Simulation summary

Task: estimate the r2SCAN with a full core hole result for an O atom (of a hydroxyl; neighbours Ga at 1.87 Å (which has 5 O), In at 2.19 Å (6 O); H at 1.040 Å; 1.04 Å from the defect) at interstitial H (charge +1; as a hydroxyl; nearest metals Ga at 2.3 Å, Ga at 2.5 Å, In at 2.5 Å, Ga at 2.6 Å and Ga at 3.0 Å) in amorphous indium gallium oxide with an atomic In:Ga ratio of 1:5 (remark: such values missed their lab check; a learned potential made the glass).
Answer: chemical shift of the O K absorption edge onset vs. the same atom with the defect absent 0.51 eV and ΔE_centroid (O K-edge XAS, relative to the same atom without the defect) 1.13 eV